With PET-OMat-S+D3(BJ) (machine-learned potential), we obtain for a silicon-for-indium substitution (Si_In) (site 2 of 2) in ε-indium(II) selenide (1 out of 16) a substitution energy of 1.2 eV. Calculations on neutral antisite sulfur on the tin sublattice (S_Sn) in TiSnS3Se [No. 156] (24-atom cell, μ_i = μ_i(pure element)) with DFT (LDA) yield an E_f of 2.3 eV. With DFT-PBE, we obtain for In2Ga3N2As3 [No. 44] an E_form of 0.0 eV/atom. Calculations on a copper-for-zinc substitution (Cu_Zn) in Ni3Zn [No. 221] (Cu doping level: 25%) with DFT-PBEsol yield a unit cell dimension a of 3.512 Å, a mean distance between the dopant and its 12 nearest neighbours of 2.474 Å and a volumetric strain based on volume per atom of -0.877 %.